Q: What does r2SCAN+rVV10 give for CrAgCs2Te4 (Fddd)?
A: The density is 5.19 g/cm³, the energy above competing phases is 140 meV/atom, the cohesive energy is 2.91 eV/atom and the states at Fermi level is 0.28 per eV per atom.

Task: estimate the r2SCAN meta-GGA result for rutile HfO2.
Answer: density 9.27 g/cm³, energy above competing phases 41 meV/atom and cohesive energy 7.78 eV/atom
Experimentally, HfO2 (phase not stated) has a cohesive energy of 7.98 eV per atom (atomization enthalpy at 298 K, from measured heats, thermochemical cycle). Experimentally, HfO2 (tetragonal, P42/nmc) has a density of 10010 kg/m³.

Q: What does HSE06 hybrid DFT give for Ta4IrIn3Bi7TlO28 (P1)?
A: The density is 9.03 g/cm³.

Q: What does r2SCAN meta-GGA give for Mn2FeRh3PdIn (Pmn21)?
A: The density is 9.80 g/cm³, the energy above competing phases is 46 meV/atom, the cohesive energy is 4.66 eV/atom and the states at Fermi level is 0.28 per eV per atom.

Q: What does r2SCAN meta-GGA give for Nb4La3C7 (Immm)?
A: The density is 6.63 g/cm³, the cohesive energy is 6.92 eV/atom and the states at Fermi level is 0.209 per eV per atom.

Task: estimate the r2SCAN meta-GGA result for LaBaLiTeO6 (R3).
Answer: density 6.43 g/cm³ and cohesive energy 5.20 eV/atom

Q: What does r2SCAN meta-GGA give for Ba6Y6CoPd24Zn8 (Pm-3m)?
A: The density is 8.29 g/cm³, the energy above competing phases is 58 meV/atom, the cohesive energy is 4.05 eV/atom and the states at Fermi level is 0.29 per eV per atom.

Q: What does r2SCAN+rVV10 give for IrHfAgS4 (Imma)?
A: The density is 7.26 g/cm³, the energy above competing phases is 65 meV/atom and the cohesive energy is 5.19 eV/atom.

Task: estimate the r2SCAN+rVV10 result for Ta3S4 (P3m1).
Answer: density 9.41 g/cm³, energy above competing phases 104 meV/atom, cohesive energy 6.41 eV/atom and states at Fermi level 0.35 per eV per atom

Q: What does r2SCAN meta-GGA give for IrCo2B (Pnma)?
A: The density is 12.91 g/cm³, the energy above competing phases is 23 meV/atom, the cohesive energy is 5.82 eV/atom and the states at Fermi level is 0.71 per eV per atom.

Q: What does r2SCAN+rVV10 give for Sn3PbO8 (Cmmm)?
A: The density is 7.68 g/cm³, the energy above competing phases is 10 meV/atom and the cohesive energy is 4.74 eV/atom.

Q: What does r2SCAN meta-GGA give for Y13N15 (Cmmm)?
A: The density is 5.27 g/cm³, the energy above competing phases is 62 meV/atom and the cohesive energy is 6.24 eV/atom.

Q: What does r2SCAN meta-GGA give for GaTaIr2 (I4/mmm)?
A: The density is 17.60 g/cm³, the energy above competing phases is -5 meV/atom, the cohesive energy is 6.92 eV/atom and the states at Fermi level is 0.15 per eV per atom.

Task: estimate the r2SCAN meta-GGA result for Ta3AgBa4O12 (R-3).
Answer: density 7.87 g/cm³, energy above competing phases 22 meV/atom and cohesive energy 6.50 eV/atom

Task: estimate the r2SCAN+U result for BeV2O4 (P21/c).
Answer: density 4.40 g/cm³ and energy above competing phases 6 meV/atom

Task: estimate the r2SCAN meta-GGA result for Zr3SbO8 (P1).
Answer: density 5.73 g/cm³, energy above competing phases 43 meV/atom and cohesive energy 6.67 eV/atom

Task: estimate the r2SCAN+U+rVV10 result for Fe10O11 (C2).
Answer: density 5.49 g/cm³ and energy above competing phases 44 meV/atom

Q: What does DFT (PBEsol) give for NbTi2N4 (Cmmm)?
A: The density is 5.43 g/cm³, the energy above competing phases is 201 meV/atom and the states at Fermi level is 0.22 per eV per atom.

Task: estimate the r2SCAN meta-GGA result for InSbO4 (P2/c).
Answer: density 6.89 g/cm³, energy above competing phases 10 meV/atom and cohesive energy 4.43 eV/atom
As measured, InSbO4 (monoclinic) has a density of 6.89 g/cm³.

Q: What does r2SCAN meta-GGA give for ReW3C4 (P-6m2)?
A: The density is 15.86 g/cm³, the energy above competing phases is 22 meV/atom, the cohesive energy is 7.86 eV/atom and the states at Fermi level is 0.18 per eV per atom.

Task: estimate the r2SCAN meta-GGA result for HfAl2 (Fd-3m).
Answer: density 7.55 g/cm³, energy above competing phases -48 meV/atom, cohesive energy 5.06 eV/atom and states at Fermi level 0.22 per eV per atom
When HfAl2 (P63/mmc) is measured, the density is 7.532 g/cm³ (X-ray).

Q: What does r2SCAN meta-GGA give for Pd3Pt3Sn2 (P63/mmc)?
A: The density is 14.65 g/cm³, the energy above competing phases is 34 meV/atom, the cohesive energy is 4.89 eV/atom and the states at Fermi level is 0.33 per eV per atom.

Task: estimate the r2SCAN+rVV10 result for CdS2 (Pbca).
Answer: density 4.61 g/cm³, energy above competing phases 39 meV/atom and cohesive energy 2.98 eV/atom

Task: estimate the r2SCAN meta-GGA result for Fe3Mn3Si2 (R3m).
Answer: density 6.77 g/cm³, energy above competing phases 73 meV/atom, cohesive energy 4.32 eV/atom and states at Fermi level 0.50 per eV per atom